Task: estimate the HSE06 result for a pair made of sulfur on the oxygen site and nitrogen on the oxygen site (S_O–N_O) in monoclinic hafnium oxide (charge 0, spin 1/2, on the O site with 4 Hf at a mean 2.20 Å and the O site with 3 Hf at a mean 2.08 Å, about C1 symmetry, nucleus: Hf with 6 O at 2.04 to 2.27 Å and 1 S at 2.43 Å, 4.15 Å from the atom with the most spin) (remark: this charge is never the stable one; the isotropic part lacks core polarization).
Answer: isotropic ¹⁷⁷Hf hyperfine coupling a 15.7 MHz and axial ¹⁷⁷Hf hyperfine coupling b (A∥ = a + 2b) 1.75 MHz